Calculated properties

[r2SCAN] Sr2Au4ZnSi3 in #115: K_0 = 92 GPa